Simulation summary

crystal, symmetry, system, method, remark, result
Ag2GeTeO6, #146, n-type conduction, r2SCAN + SOC, "The undoped crystal's own electrons and holes change the coefficient by 10 μV/K or more up to 10¹⁸ per cm³ at 900 K, and the second set's often at heavier doping and lower temperature too. Those values hang on the gap, and on giving electrons and holes the same relaxation time. r2SCAN usually makes a gap too narrow. HSE06 gives these bands a gap of 1.97 eV", Seebeck coefficient at 300 K (doping 1e+18 per cm³) -330 μV/K; Seebeck coefficient at 300 K (doping 1e+19 per cm³) -149 μV/K; Seebeck coefficient at 300 K (doping 1e+20 per cm³) -41 μV/K
Sr6TeSe3S2, #12, holes, r2SCAN + SOC, -, Seebeck coefficient at 300 K (doping 1e+18 per cm³) 444 μV/K; Seebeck coefficient at 300 K (doping 1e+19 per cm³) 253 μV/K; Seebeck coefficient at 300 K (doping 1e+20 per cm³) 103 μV/K; Seebeck coefficient at 300 K (doping 1e+21 per cm³) 27 μV/K